Task: estimate the DFT-r2SCAN result for ScCo2Ge4 (space group Pnma).
Answer: average atomic basin volume of scandium from Bader analysis 10.8 Å³, average atomic basin volume of cobalt from Bader analysis 13.0 Å³ and average atomic basin volume of germanium from Bader analysis 16.4 Å³

Task: estimate the r²SCAN+U result for Sr3CaCoO6 (space group R-3c).
Answer: average atomic basin volume of strontium from Bader analysis 16.2 Å³, average atomic basin volume of calcium from Bader analysis 11.7 Å³, average atomic basin volume of cobalt from Bader analysis 7.0 Å³ and average atomic basin volume of oxygen from Bader analysis 13.9 Å³

Task: estimate the r²SCAN+rVV10 result for MgInTe2 (space group R-3m).
Answer: average atomic basin volume of magnesium from Bader analysis 7.1 Å³, average atomic basin volume of indium from Bader analysis 22.5 Å³ and average atomic basin volume of tellurium from Bader analysis 41.2 Å³

Q: What does DFT-r2SCAN give for LaPt4P6 (space group C2/c)?
A: The average atomic basin volume of lanthanum from Bader analysis is 19.7 Å³, the average atomic basin volume of platinum from Bader analysis is 19.8 Å³ and the average atomic basin volume of phosphorus from Bader analysis is 15.5 Å³.

Task: estimate the r²SCAN+U result for PdCrSbO6 (space group P42nm).
Answer: average atomic basin volume of palladium from Bader analysis 10.8 Å³, average atomic basin volume of chromium from Bader analysis 7.6 Å³, average atomic basin volume of antimony from Bader analysis 9.0 Å³ and average atomic basin volume of oxygen from Bader analysis 11.5 Å³

Q: What does DFT-r2SCAN give for Sc2O2Te (space group P63/mmc)?
A: The average atomic basin volume of scandium from Bader analysis is 9.6 Å³, the average atomic basin volume of oxygen from Bader analysis is 13.9 Å³ and the average atomic basin volume of tellurium from Bader analysis is 32.4 Å³.

Task: estimate the r²SCAN+U result for PuNbO6 (space group R-3).
Answer: average atomic basin volume of plutonium from Bader analysis 13.1 Å³, average atomic basin volume of niobium from Bader analysis 9.0 Å³ and average atomic basin volume of oxygen from Bader analysis 15.2 Å³

Task: estimate the DFT-r2SCAN result for Ni5Cu (space group Cmmm).
Answer: average atomic basin volume of nickel from Bader analysis 10.7 Å³ and average atomic basin volume of copper from Bader analysis 10.5 Å³